DFT results

| Formula | Space group | Method | Remark | Result |
|---|---|---|---|---|
| bismuth copper oxytelluride (BiCuOTe) | P4/nmm, tetragonal | r²SCAN+rVV10 | - | atomic volume 19.2 Å^3/atom |
| vertical MgCl2/WTe2 heterostructure of monolayers | - | r²SCAN+rVV10 with HSE06 band edges | - | E_c(top layer) - E_c(bottom layer) 1.77 eV |
| HfO4Sn | P2/c, monoclinic | DFT (r2SCAN) | - | heat of formation -2.81 eV/atom |
| I4mm BaSrTi2O6(100) [perovskite (110)] on Fd-3m Si(110), fit 2 | - | r²SCAN+rVV10 with HSE06 band edges | - | E_v(film) - E_v(substrate) -2.80 eV; E_c(film) - E_c(substrate) -0.613 eV |
| P63/mmc Ta4AlC3(0001) on F-43m ZnSe(110) | - | r²SCAN+rVV10 | this method failed a lab check: work of separation | work of separation 2.23 J/m² |
| Cu2ZnSiTe4(103) covered by TaB2(0001) | - | r²SCAN+rVV10 with HSE06 band edges | this method failed a lab check: a barrier's change between two metals on one substrate | electron Schottky barrier 0.617 eV; hole Schottky barrier 0.261 eV |
| F-43m ScNiSb(100) on Pm-3m SrTiO3(100) | - | r²SCAN+rVV10 with HSE06 band edges | - | E_v(film) - E_v(substrate) 3.28 eV; E_c(film) - E_c(substrate) 0.309 eV |
| hexagonal Si3N4(10-10) on MgF2(100), fit 2 | - | r²SCAN+rVV10 with HSE06 band edges | - | E_v(film) - E_v(substrate) 5.38 eV; E_c(film) - E_c(substrate) 1.54 eV |
| amorphous Ca0.5La0.5O0.76N0.33 on 4H-SiC | - | dielectric-dependent PBE0 | a learned potential made the glass | calculated energy gap of the insulator 2.66 eV |
| RbIO3(11-20) on WSe2(0001) | - | r²SCAN+rVV10 with HSE06 band edges | - | E_v(film) - E_v(substrate) -1.28 eV; E_c(film) - E_c(substrate) 0.896 eV |
| Ag(111)/GeS(100) | - | r²SCAN+rVV10 | - | shortest nearest-neighbour distance across the interface 2.66 angstrom; interface dipole (ID) 0.348 eV |
| MgBe2N2(0001) on GaAs(111)B, fit 2 | - | r²SCAN+rVV10 with HSE06 band edges | - | E_v(film) - E_v(substrate) -1.54 eV; E_c(film) - E_c(substrate) 2.58 eV |
| Fm-3m Ir(111) on R-3m KNdTe2(0001) | - | r²SCAN+rVV10 | - | shortest nearest-neighbour distance across the interface 3.37 angstrom; interface dipole (ID) 3.22 eV |
| Ho on CdS(10-10) | - | DFT (r2SCAN) | - | interface energy per unit area -4.30 J/m² |
| Pt3Sn(111) on LaOBr(001) (matlockite structure) | - | r²SCAN+rVV10 | - | interface spacing 3.12 angstrom |
| GaAs/Zn0.4375Cd0.5625S on GaAs(110) | - | HSE06 + spin-orbit coupling | this method failed a lab check: barrier for electrons | E_c(second layer) - E_c(first layer) -0.326 eV |